DFT results

formula & space group & case & theory & result & measured \\
\hline
RhLaSiP & P4/nmm & - & r2SCAN & crystallographic density D$_x$ 6.242 g/cm³; mean NN distance 2.465 angstrom; a-axis lattice constant 4.153 angstrom; lattice constant c 9.282 angstrom; avg. NN distance at the Rh site (4 neighbors) 2.383 angstrom & - \\
CrPd2Cu & Fmmm & - & r2SCAN & crystallographic density D$_x$ 9.719 g/cm³; mean NN distance 2.673 angstrom; a-axis lattice constant 5.565 angstrom; b-axis length 5.577 angstrom; lattice constant c 7.230 angstrom; avg. NN distance at the Cr site (12 neighbors) 2.711 angstrom & - \\
Co4Fe2PtNi3 & P4mm & - & PBEsol & crystallographic density D$_x$ 10.68 g/cm³; mean NN distance 2.413 angstrom; a-axis lattice constant 2.844 angstrom; lattice constant c 13.81 angstrom; average distance from the Co site to its first coordination shell 2.549 angstrom & - \\
MgBeSnPbAs4 & C2 & C2 order & PBEsol & crystallographic density D$_x$ 5.422 g/cm³; mean NN distance 2.404 angstrom; a-axis lattice constant 8.248 angstrom; b-axis length 11.88 angstrom; lattice constant c 13.02 angstrom; lattice angle β of the conventional cell 108.4 degrees & - \\
COSe & R3m & - & HSE06+D3 & crystallographic density D$_x$ 2.312 g/cm³; mean NN distance 1.340 angstrom; a-axis lattice constant 6.642 angstrom; lattice constant c 6.032 angstrom; average distance from the Se site to its first coordination shell 1.702 angstrom & - \\
Ge$_2$Si & I4/mcm & - & r2SCAN & crystallographic density D$_x$ 5.438 g/cm³; mean NN distance 2.624 angstrom; a-axis lattice constant 6.366 angstrom; lattice constant c 5.225 angstrom; avg. NN distance at the Ge site (15 neighbors) 3.116 angstrom & - \\
Ga$_2$BAs$_3$ & Cmc2$_1$ & - & r2SCAN & crystallographic density D$_x$ 5.323 g/cm³; mean NN distance 2.267 angstrom; a-axis lattice constant 3.766 angstrom; b-axis length 19.91 angstrom; lattice constant c 6.241 angstrom; avg. NN distance at the B site (4 neighbors) 2.174 angstrom & - \\
HSF & P212121 & - & HSE06+D3 & crystallographic density D$_x$ 2.144 g/cm³; mean NN distance 1.453 angstrom; a-axis lattice constant 3.648 angstrom; b-axis length 6.090 angstrom; lattice constant c 7.262 angstrom; average distance from the S site to its first coordination shell 1.338 angstrom & - \\
LaAu$_5$S$_4$ & P$\bar{1}$ & - & r2SCAN & crystallographic density D$_x$ 8.859 g/cm³; mean NN distance 2.375 angstrom; a-axis lattice constant 4.513 angstrom; b-axis length 7.099 angstrom; lattice constant c 7.598 angstrom; avg. NN distance at the La site (6 neighbors) 2.955 angstrom & - \\
Hg$_3$SnSe$_2$Te$_2$ & Cmm2 & - & r2SCAN & crystallographic density D$_x$ 7.287 g/cm³; mean NN distance 2.743 angstrom; a-axis lattice constant 8.938 angstrom; b-axis length 10.34 angstrom; lattice constant c 5.593 angstrom; avg. NN distance at the Sn site (4 neighbors) 2.948 angstrom & - \\
copper zinc germanium sulfide & Ama2 & - & PBEsol & crystallographic density D$_x$ 4.483 g/cm³; mean NN distance 2.260 angstrom; a-axis lattice constant 7.462 angstrom; b-axis length 7.452 angstrom; lattice constant c 10.48 angstrom & Cu2ZnGeS4 (tetragonal): density 4.3561 g/cm³ (from lattice parameters, X-ray) \\
cubic Laves phase Ni$_2$Y & - & - & r2SCAN & crystallographic density D$_x$ 7.588 g/cm³; mean NN distance 2.663 angstrom; a-axis lattice constant 7.121 angstrom; avg. NN distance at the Y site (16 neighbors) 2.985 angstrom & a = 7.182 Å (C15) \\
C$_4$H$_{12}$I$_6$O$_4$Ta$_2$ & P$\bar{1}$ & - & HSE06+D3 & crystallographic density D$_x$ 4.089 g/cm³; mean NN distance 1.542 angstrom; a-axis lattice constant 7.013 angstrom; b-axis length 7.615 angstrom; lattice constant c 10.13 angstrom; average distance from the I site to its first coordination shell 2.761 angstrom & - \\
MnPtPdTe$_6$ & P312 & - & PBEsol & crystallographic density D$_x$ 8.597 g/cm³; mean NN distance 2.647 angstrom; a-axis lattice constant 6.883 angstrom; lattice constant c 5.282 angstrom; avg. NN distance at the Mn site (6 neighbors) 2.631 angstrom & - \\
SnPdS$_2$Te & C2/m & - & r2SCAN+rVV10 & crystallographic density D$_x$ 5.275 g/cm³; mean NN distance 2.441 angstrom; a-axis lattice constant 15.32 angstrom; b-axis length 3.730 angstrom; lattice constant c 9.897 angstrom; lattice angle β of the conventional cell 111.8 degrees & - \\
Ni4Re & I4/m & - & r2SCAN & crystallographic density D$_x$ 12.51 g/cm³; mean NN distance 2.492 angstrom; a-axis lattice constant 5.621 angstrom; lattice constant c 3.536 angstrom; avg. NN distance at the Ni site (14 neighbors) 2.657 angstrom & - \\